According to transition-state theory on r2SCAN+rVV10 (no better than guessing on published processes), the initial uptake of tetrakis(tert-butoxo)hafnium with no inhibitor on bare Cu(111) versus 4H-SiC(0001), with one OH on each top Si atom (precursor at 10 Pa) (remark: this method missed its lab check on sticking probabilities; first steps on ideal surfaces, not a film's selectivity; this approach missed its lab check on selectivity) has a log10 of the uptake rate on Cu(111) over that on hydroxylated SiC (150 °C) of 6.6 and a log10 of the uptake rate on Cu(111) over that on hydroxylated SiC (250 °C) of 6.5.